RPBE//r2SCAN+rVV10 run on Ge(111):H with one H bonded to each outermost Ge, reaction Ge-H* + SiMe3(NMe2) → Ge-SiMe3* + HNMe2 (ligand exchange on a hydrogen-ended surface), in-plane supercell area 1.25 nm² (remark: not checked against measurements) finished: adsorption energy before reaction, E(adsorbed) − E(separated) = 0.29 eV, reaction energy after desorption of the gaseous product, relative to the separated reactants = 0.26 eV, reaction energy from separated reactants to adsorbed products, before desorption = 0.44 eV, ΔE_des of the gaseous product = -0.19 eV
scalar-relativistic MP2 run on two-atom system of uncharged Na and Lu in free space, lowest state found, E(AB) − E(A) − E(B) (remark: not checked against measurements) finished: interaction potential at an internuclear distance of 2 Å = 3.401 eV, interaction potential at an internuclear distance of 2.2 Å = 2.146 eV, interaction potential at an internuclear distance of 2.4 Å = 1.260 eV, interaction potential at an internuclear distance of 2.6 Å = 0.671 eV, interaction potential at an internuclear distance of 2.8 Å = 0.301 eV, interaction potential at an internuclear distance of 3 Å = 0.078 eV
ωB97M-V/SMD//B3LYP-D4 with no outer waters run on the aqueous conversion of [LaCl(H2O)7]²⁺ (square antiprismatic, singlet) to [LaCl(H2O)8]²⁺ (tricapped trigonal prismatic, singlet), balanced by liquid water (remark: not checked against measurements) finished: standard ΔG at 25 °C = 1.7 kJ/mol
r2SCAN meta-GGA run on fcc Cu symmetric tilt Σ5 (310)/[001] GB with Mg solute, solute at its minimum-energy site, area per solute 0.81 nm² finished: shortest Mg-Cu distance from the solute = 2.67 Å, Bader charge of solute Mg = 1.60 e, Voronoi atomic volume of segregated Mg = 15.0 Å³
HSE06 on r2SCAN+rVV10 geometries run on tetragonal (P42/nmc) HfO2 with Si on 12.5% of the cation sites, with the dopants filling adjacent cation planes in turn, normal to the polar phase's c axis, stress-free, Hf28Si4O64 cell (remark: not checked against measurements; the tetragonal cell is distorted, and is tetragonal only on average) finished: calculated E_g (counting any defect levels) = 6.28 eV
ωB97M-V//r2SCAN+rVV10 run on amorphous HfO2 with 6.7 OH per nm², reaction [C4H7O2]* + HfCp(NMe2)3 → NMe2* + [C4H7O2]Hf(C5H5)(NMe2)2* (HfCp(NMe2)3 = (cyclopentadienyl)tris(dimethylamido)hafnium) at a full inhibitor layer of butanoic acid (bound by nPrCOOH + OH* → C4H7O2* + H2O; 5.0 per nm²), 1.19 nm² cell (remark: not checked against measurements; from a constrained structure, not a true saddle; one patch of a glass that a learned potential made) finished: ΔE_TS (vs. separated reactants) = 2.73 eV, activation barrier from the adsorbed state = 3.70 eV
HSE06 on r2SCAN geometries run on amorphous oxide of In and Zn in the atomic ratio 5:1, O atom (bonded to 3 In and 1 Zn at 2.07 to 2.20 Å), defect-free, melt-quenched sample 1 (remark: such values missed their lab check; a learned potential made the glass) finished: ¹⁷O QCC (C_Q) = 4.07 MHz
rev-vdW-DF2//r2SCAN+rVV10 run on bare Ru(0001), reaction Ru(acac)2(CO)2 → Ru(acac)2(CO)* + CO* (Ru(acac)2(CO)2 = bis(acetylacetonato)dicarbonylruthenium) at a full inhibitor layer of aniline (bound by aniline → C6H6N* + ½ H2; 1.9 per nm²), less one molecule per cell,, 1.57 nm² cell (remark: not checked against measurements) finished: ΔE_TS (vs. separated reactants) = -2.39 eV, activation barrier from the adsorbed state = 0.11 eV, ΔE_TS, inhibited minus uninhibited surface, each at its best site = 0.60 eV, reaction energy to the adsorbed products, relative to the separated reactants = -3.01 eV
rev-vdW-DF2//r2SCAN+rVV10 run on a-Si3N4 with 4.3 NH2/nm² and 4.3 NH/nm², reaction Mo(cht)(CO)3 → Mo(cht)(CO)2* + CO (Mo(cht)(CO)3 = tricarbonyl(cycloheptatriene)molybdenum) at a full inhibitor layer of butanal (bound by butanal → C4H8O*; 0.9 per nm²), in-plane cell area 1.16 nm² (remark: not checked against measurements; an unconfirmed saddle; its edge-sharing tetrahedra may be unusually reactive; one patch of a glass that a learned potential made; the slab has a lower form) finished: ΔE_TS (vs. separated reactants) = 0.61 eV, activation barrier from the adsorbed state = 1.43 eV, ΔE_TS, inhibited minus uninhibited surface, each at its best site = -0.12 eV
rev-vdW-DF2 run on P substituting for Se in free-standing monolayer 1T-ZrSe2 finished: charge state with the lowest formation energy at midgap E_F = -1 e
HISS run on a-Ga-Zn-O (Ga:Zn = 2:1) containing an O_i defect, peroxide configuration when the defect charge is 0, one O coordinated by two Ga (1.94, 1.96 Å), the other by Ga (1.89 Å) and Zn (2.33 Å) (remark: a learned potential made the glass; not checked against measurements, and a related check on crystals missed; a single hole may be bound too weakly; one site in one model) finished: effective correlation energy U = -0.13 eV
HSE06 on r2SCAN geometries run on InGaZnO4 in a low-density amorphous state at 4.75 g/cm³, Zn atom (bonded to 4 O; 3.98 Å from the defect) at an O vacancy holding one H (charge +1; as H on metal; the missing O was bonded to 2 In and 1 Ga; nearest metals Ga at 1.8 Å, In at 2.3 Å, In at 2.7 Å, Zn at 3.2 Å and In at 3.5 Å) (remark: such values missed their lab check; a learned potential made the glass) finished: nuclear quadrupole coupling constant C_Q of ⁶⁷Zn = 31.0 MHz
r2SCAN+rVV10//rev-vdW-DF2 run on surface-adsorbed cyclo-CH2CH2CH2CH2CH2 on Si-terminated, (10-11)-oriented hexagonal MoSi2 (remark: the same calculation in rev-vdW-DF2 missed its lab check on binding energies) finished: free energy of adsorption with harmonic vibrational contributions at 200 °C and 10 Pa = 0.72 eV, free energy of adsorption with harmonic vibrational contributions at 300 °C and 10 Pa = 0.95 eV, free energy of adsorption with harmonic vibrational contributions at 400 °C and 10 Pa = 1.18 eV
transition-state theory on optB88-vdW//r2SCAN+rVV10 run on bare tungsten(110), reaction [C2H5O]* + Hf(NMe2)4 → NMe2* + [C2H5O]Hf(NMe2)3 (Hf(NMe2)4 = tetrakis(dimethylamido)hafnium) at a full inhibitor layer of ethanol (bound by EtOH → C2H5O* + ½ H2; 6.7 per nm²), 1.48 nm² supercell, gas pressure 10 Pa (remark: not checked against measurements; an inhibitor lifts off the surface, over an unknown barrier; an unconfirmed saddle; with estimated vibrations) finished: log k (base 10, k in s⁻¹) for the surface reaction from the adsorbed state at 250 °C = -15.0
RPBE ΔSCF on r2SCAN+rVV10 geometries run on bare Rh(111), Hf atom (bonded to 3 N and 5 C) of intact adsorbed HfCp(NMe2)3, coverage 1.01 per nm² (remark: its lab check passed, but had no case like this; its calibration, in a metal, may not carry over; less sure for a transition metal in a compound) finished: Hf 4f7/2 binding energy (referenced to the Fermi level, calibrated to one measured line) = 15.76 eV
harmonic transition-state theory on optB88-vdW//rev-vdW-DF2 run on Al(CH3)Cl2(a) → Al(CH3)Cl(a) + Cl(a) on IrAl(110)-Al/Ir (remark: the same calculation in rev-vdW-DF2 missed its lab check on barriers) finished: log10(k_1/s⁻¹), forward step, T = 200 °C = 9.8, log10(k_1/s⁻¹), forward step, T = 300 °C = 10.4, log10(k_1/s⁻¹), forward step, T = 400 °C = 10.8, log10 of the reverse rate constant in s⁻¹ at 300 °C, per site at unit coverages = 10.6, log10 of the fraction of gas-phase collisions with the surface that lead to reaction at 300 °C = 0.0
ωB97X-D3(BJ) run on transition state of the gas-phase protolysis Ti(N(CH3)2)4 + CH3OH → Ti(N(CH3)2)3(CH3O) + HN(CH3)2, singlet PES finished: absolute frequency of the imaginary mode = 530 cm^-1, q_Hirshfeld (first reactant fragment) = -0.01 e
r2SCAN+rVV10 run on α-AlF3(01-12) (CN = 5 site), reaction Al* + 3 F* + C2H6(g) → Al vacancy + AlF2(C2H5)(g) + HF(g) at a top Al atom (originally bonded to 5 F), 1.92 nm² slab cell (remark: this method missed its lab check on which materials etch) finished: ΔE_overall per atom removed = 7.56 eV
HSE06 hybrid DFT run on zinc blende silicon carbide, oxygen atom occupying a carbon lattice site paired with the hydrogen interstitial, minimum-energy configuration at every charge state (remark: not checked against measurements) finished: relaxation volume in charge state +1 with the Fermi level at the valence band maximum = 3.6 Å³, relaxation volume ΔV_rel of the +1 charge state, Fermi energy at the conduction band edge = 3.1 Å³, min. slope of formation energy vs. (001) biaxial tensile strain across orientational variants of the defect, q = +1, E_F = VBM = -131 meV/%, maximum dE_f/dε over defect orientations for biaxial tensile strain in the (001) plane, q = +1, E_F at the VBM = 58 meV/%, strain derivative of the defect formation energy for uniaxial stress along [110] (tensile strain positive), charge state +1, E_F at the VBM, minimum over defect orientations = -69 meV/%, upper limit over orientations of the formation energy vs. tensile strain slope, uniaxial stress along [110], charge +1, Fermi energy at the valence band edge = 33 meV/%
PBEsol (partly with r2SCAN force constants) + T-matrix and Boltzmann transport run on cubic boron phosphide, sulfur atom occupying a phosphorus lattice site, 1E20 defects/cc, defect charge +1, free-carrier scattering off (remark: the same calculation in r2SCAN missed its lab check on dopants that give free carriers) finished: ⟨τ_ph-def⁻¹⟩ at 1.5 THz = 0.0018 ns⁻¹, ⟨τ_ph-def⁻¹⟩ at 2 THz = 0.0055 ns⁻¹, ⟨τ_ph-def⁻¹⟩ at 3 THz = 0.028 ns⁻¹, ⟨τ_ph-def⁻¹⟩ at 4 THz = 0.085 ns⁻¹, ⟨τ_ph-def⁻¹⟩ at 6 THz = 0.65 ns⁻¹, ⟨τ_ph-def⁻¹⟩ at 8 THz = 2.8 ns⁻¹
HSE06 hybrid DFT run on alpha-Al2O3 in R-3c, Si on Al's site next to a vacancy of O, charge 0, spin 1/2, about C1 symmetry, nucleus: O with 4 Al at 1.84 to 2.04 Å, 4.18 Å from the atom with the most spin (remark: this charge is never the stable one) finished: ¹⁷O A-tensor eigenvalue of smallest magnitude = -51.1 MHz, oxygen-17 hyperfine interaction tensor eigenvalue with the middle absolute value = -51.2 MHz, ¹⁷O HFC principal value A_ii (greatest in magnitude) = -68.1 MHz, core-polarization contribution to the ¹⁷O isotropic hyperfine coupling constant = 3.53 MHz
PBEsol on HSE06 geometries run on monoclinic ZrO2 in P21/c, interstitial H, charge 0, spin 1/2, about C1 symmetry, nucleus: Zr with 7 O at 2.05 to 2.30 Å, 5.71 Å from the atom with the most spin (remark: this charge is never the stable one) finished: net unpaired spin inside the atomic Voronoi polyhedron = 0.012 electrons
binary-encounter-Bethe (BEB) theory on Hartree-Fock orbitals with an ωB97M-V threshold run on gaseous GeH3Br, name: bromogermane (remark: not checked against measurements) finished: 12 eV total electron ionisation (EI) cross-section = 0.493 Å², 15 eV total electron ionisation (EI) cross-section = 1.82 Å², 20 eV total electron ionisation (EI) cross-section = 4.16 Å², 30 eV total electron ionisation (EI) cross-section = 6.98 Å², 50 eV total electron ionisation (EI) cross-section = 8.73 Å², 70 eV total electron ionisation (EI) cross-section = 8.74 Å²
HSE06 ΔSCF on r2SCAN geometries run on amorphous oxide of In and Zn in the atomic ratio 1:5, O atom (neighbours Zn at 1.92 Å (which has 4 O), Zn at 1.94 Å (4 O), Zn at 1.96 Å (4 O), Zn at 2.02 Å (4 O)), defect-free, melt-quenched sample 2 (remark: not checked against measurements; a learned potential made the glass) finished: O 1s chemical shift in binding energy, referenced to the average of all O sites in the defect-free film = 0.19 eV
DD-r2SCAN run on β-gallium oxide, nitrogen atom occupying an oxygen lattice site, O sublattice position coordinated by 4 Ga atoms, mean separation 2.01 Å, total spin magnetization 1 μB (charge state 0), 0 μB (charge state -1), metastable state of the 0 defect finished: mass-weighted displacement ΔQ between charge states 0 and -1 = 3.24 amu^½ Å, maximum displacement of any atom between the q = 0 and q = -1 geometries = 0.25 Å
ωB97M-V/SMD//B3LYP-D4 run on Si–N bond-breaking reaction between HF and Si(NH2)(OH)2-NH2 (silicon nitride in the cluster approximation) under aqueous conditions, with 3 extra explicit water molecules and 1 M etchant, via an associative route other than the lowest route identified (remark: this method missed its lab check; ωB97M-V's Si-N barriers are far below those from measured etch rates) finished: Gibbs energy of activation at 25 °C taken as the largest increase from the reactants or any preceding minimum = 31.3 kJ/mol
HISS run on Y on Hf's site near the interface of monoclinic HfO2(001) on amorphous SiO2, interface 2 + 0.9 Å into m-HfO2, 7 oxygen neighbours (remark: one site in one model; the same calculation in HSE06 missed its lab check) finished: (+1/-1) charge transition level above the VBM of monoclinic HfO2 = 2.05 eV
r2SCAN meta-GGA run on Bi in place of Al at a Σ5 symmetric tilt grain boundary in FCC Al (boundary plane (210), tilt axis [001]), one Bi atom per 0.18 nm² of GB area, tension normal to the GB at 0 K, lateral lattice parameters fixed, 32-site bicrystal, minimum width 4.0 Å, GB spacing 15 Å (remark: not checked against measurements) finished: ideal tensile strength change Δσ_max/σ_max(clean GB) = -59.9 %
rev-vdW-DF2 run on Al_2/α-cristobalite SiO2(101) with 4.9 single Si–OH groups per nm², lowest-lying isomer found, unreacted with the support (remark: the same calculation in r2SCAN+rVV10 missed its lab check) finished: island binding energy per atom with respect to well-separated adatoms (> 0 if bound) = 0.47 eV, E_(N−1) + E_1 − E_N (adsorbed clusters and isolated adatom) = 0.93 eV, energy per metal atom referenced to the bulk phase of the metal = 2.18 eV, average energy per atom needed to remove all atoms of the cluster from the surface to vacuum as free atoms = 1.16 eV
CCSD(T)//ωB97X-D3(BJ) run on gas-phase ligand-exchange reaction WF6 + Al(CH3)3 → W(CH3)F5 + Al(CH3)2F (remark: not checked against measurements) finished: reaction enthalpy ΔH_r (298 K) = -37.2 kJ/mol
HSE06 on r2SCAN geometries run on amorphous oxide with a metal composition of In:Ga:Zn = 1:1:2, O atom (bonded to 1 Ga and 2 Zn at 1.84 to 1.92 Å), defect-free, melt-quenched sample 5 (remark: such values missed their lab check; a learned potential made the glass) finished: ¹⁷O QCC (C_Q) = 5.64 MHz
HSE06 + one-dimensional multiphonon theory run on Si2N2O in Cmc21, Sn on Si's site, net spin 0 μB at charge 0 and 1 μB at charge -1 (remark: one charge is never the lowest (negative U); near or past the s-wave limit, so it only shows fast capture; such values missed their lab check badly, and real capture can be far faster) finished: direct MPE electron capture cross section at 300 K (initial charge 0) = 2.1e-13 cm², direct MPE electron capture cross section at 150 K (initial charge 0) = 3.2e-13 cm², direct MPE electron capture cross section at 450 K (initial charge 0) = 1.6e-13 cm², nonradiative electron capture coefficient at 300 K, direct multiphonon emission, for a center initially in charge state 0 = 3.6e-06 cm³/s, activation energy of the electron capture cross-section near 300 K, charge state 0 = -0.02 eV